Computed values

Q: What does PBEsol give for 211 MAX phase vanadium aluminum carbide (uniaxial strain ε = +3% along [1-100]) (remark: without LO-TO splitting)?
A: The maximum zone-center phonon frequency (no LO-TO splitting) is 724 cm-1.